Simulation summary

With DFT (r2SCAN), we obtain for MnCrF5 [No. 15] a largest site-resolved magnetic moment of 4.12 Bohr magnetons, a net magnetization of 0.00 T and an energy gain of the FM state over the most stable alternative spin configuration of -2 meV per magnetic atom.